Computed values

According to r²SCAN, bilayer Ruddlesden-Popper Mo2Sr3O7 has a density of 5.79 g/cm³, an energy above competing phases of 0 meV/atom, a cohesive energy of 5.75 eV/atom and a states at Fermi level of 0.35 per eV per atom.